First-principles data

Within r2SCAN+rVV10, rhombohedral K3Na2Se4I in R3m, #160 is found to have a ρ of 3.11 g/cc, a ΔE vs. competing phases of 28 meV per atom and a cohesive energy of the solid of 2.89 eV atom⁻¹.